## BeAg2SnSe4 (I-4)
DFT-HSE06 results
remark: doubtful: it includes the strain energy of another functional's geometry
heat of formation: -0.5 eV per atom

## Se₃Tl₂ (C2/c)
DFT-PBEsol results
heat of formation: -0.2 eV per atom

## Pd₃Se₂Te₂ (Cm)
SG4 results
remark: doubtful: it includes the strain energy of another functional's geometry
heat of formation: -0.3 eV per atom

## YLu7C3N (Cm)
PET-MAD-S 1.6 (machine-learned potential) results
heat of formation: -0.7 eV per atom

## BiHf₂SbTi₂ (I4mm)
vdW-DF3-opt1 results
remark: doubtful: it includes the strain energy of another functional's geometry
heat of formation: -0.4 eV per atom

## AuCu3-type Sn₃Yb
DFT-PBEsol results
heat of formation: -0.5 eV per atom
lab value: formation enthalpy = -45.86 kcal/mol (AuCu3 type, 298 K, DTA)

## Ca₃Ge₄Zn₂ (C2/m)
r2SCAN+D3(BJ) results
heat of formation: -0.6 eV per atom

## ZrTaAg (P4/nmm)
r2SCAN-L results
remark: doubtful: it includes the strain energy of another functional's geometry
heat of formation: 0.0 eV per atom

## LaO₆ScY₂ (Cm)
r2SCAN+D3(BJ) results
heat of formation: -3.8 eV per atom

## In₄Sn₅ (C2/m)
r2SCAN+SOC results
remark: doubtful: it includes the strain energy of another functional's geometry
heat of formation: 0.1 eV per atom

## Sr4BiSbBr2 (P21/m)
MACE-MPA-0 (machine-learned potential) results
heat of formation: -1.5 eV per atom

## AlAsIn₂N₂ (Imm2)
DFT (LDA) results
remark: doubtful: it includes the strain energy of another functional's geometry
heat of formation: -0.4 eV per atom

## SnTe₄Y₄ (C2/m)
DFT-HSE06 results
heat of formation: -1.5 eV per atom

## LaBiO3 (Pnma)
DFT-r2SCAN results
heat of formation: -2.5 eV per atom

## half-Heusler NiSbSc (F-43m)
DFT (LDA) results
remark: doubtful: it includes the strain energy of another functional's geometry
heat of formation: -1.0 eV per atom

## C₂CeCo (Cc)
r2SCAN+rVV10 results
remark: doubtful: it includes the strain energy of another functional's geometry
heat of formation: -0.4 eV per atom

## Cu₄Ni₄Rh (I4/mmm)
DFT-HSE06 results
remark: doubtful: it includes the strain energy of another functional's geometry
heat of formation: 0.1 eV per atom

## AgPt₅Zn₆ (Cmmm)
WC results
remark: doubtful: it includes the strain energy of another functional's geometry
heat of formation: -0.5 eV per atom

## Sc2InN3 (Cmcm)
r2SCAN+D3(BJ)-ATM results
heat of formation: -1.5 eV per atom

## Cd₄FeOSe₄ (I-4)
DFT-r2SCAN results
heat of formation: -0.7 eV per atom

## AlGa₂Zr₆ (P-62m)
DFT-r2SCAN results
heat of formation: -0.4 eV per atom

## Hf₆TiZr₂ (Amm2)
BLYP results
remark: doubtful: it includes the strain energy of another functional's geometry
heat of formation: 0.1 eV per atom

## AuPSr (I4₁md)
WC results
remark: doubtful: it includes the strain energy of another functional's geometry
heat of formation: -0.9 eV per atom

## S₄Te₂VZr₂ (Cm), sheet, 1L
r2SCAN+D3(BJ) results
heat of formation: -1.2 eV per atom

## O₅Sc₂Ti (Cmcm)
SCAN results
remark: doubtful: it includes the strain energy of another functional's geometry
heat of formation: -3.7 eV per atom

## O₃OsSr (C2/m)
DFT-r2SCAN results
heat of formation: -2.0 eV per atom

## Au₃Y (Pmmn)
r2SCAN+rVV10 results
heat of formation: -0.8 eV per atom

## AgRh₅Se₈ (F-43m)
DFT-PBEsol results
heat of formation: -0.4 eV per atom

## Al₃GaP₃Sb (R3m)
MACE-MPA-0 (machine-learned potential) results
heat of formation: -0.4 eV per atom

## TeZn (Pmmn)
DFT-PBEsol results
heat of formation: -0.3 eV per atom
lab value: TeZn (F-43m): formation enthalpy = -117.57 kJ/mol

## InMn₈ (I4/mmm)
WC results
remark: doubtful: it includes the strain energy of another functional's geometry
heat of formation: 0.1 eV per atom

## F₁₈GeSn₂Sr₃ (R32)
DFT-r2SCAN results
heat of formation: -3.3 eV per atom